Simulation summary

With HSE06, we obtain for LiErS2 in R-3m (remark: 4f levels left out) a theoretical band-gap energy of 2.92 eV.